DFT results

Within DFT-PBE, the (11$\bar{2}$0) face of Al1 In1 N1 Sb1 (space group R3m, #160) (7.9 Å thick film) is found to have an ionization energy of 4.55 eV.